compound; symmetry; case; functional; remark; E_surf [J/m2]
BeZnS2; Pmc21; (010) surface, 18.8 Å film; HSEsol; doubtful: it includes the strain energy of another functional's geometry; 0.60
ClCsO₂Rb; Cm; (0 1 0)-oriented surface, 7.3-Å-thick slab; mBEEF; doubtful: it includes the strain energy of another functional's geometry; 0.22